DFT results

orthorhombic holmium manganite [Pnma, no. 62]; r2SCAN, Reuss's bound at 300 K; Reuss bulk modulus at 300 K by r2SCAN: 168.1 GPa
monoclinic Ni₈Ta₈GeSi₇ [Pm, no. 6]; r2SCAN, Reuss's bound at 300 K; Reuss bulk modulus at 300 K by r2SCAN: 226.6 GPa
monoclinic K₄OBr₂ [C2/m, no. 12]; r2SCAN, Reuss's bound at 300 K; Reuss bulk modulus at 300 K by r2SCAN: 10 GPa
rhombohedral ZrScN₂ [R3̄m, no. 166]; r2SCAN, Reuss's bound at 300 K; Reuss bulk modulus at 300 K by r2SCAN: 227.7 GPa
orthorhombic Ni₂Si₃P₅ [Imm2, no. 44]; r2SCAN, Reuss's bound at 300 K; Reuss bulk modulus at 300 K by r2SCAN: 106.3 GPa
Ca3MgSi2O8 [P21/c]; r2SCAN, Reuss's bound at 300 K; Reuss bulk modulus at 300 K by r2SCAN: 105.1 GPa
trigonal Cu₂CaS₂ [P3̄m1, no. 164]; r2SCAN, Reuss's bound at 300 K; Reuss bulk modulus at 300 K by r2SCAN: 76.9 GPa
orthorhombic Al₉Co₃Y₂ [Cmcm, no. 63]; r2SCAN, Reuss's bound at 300 K; Reuss bulk modulus at 300 K by r2SCAN: 113.9 GPa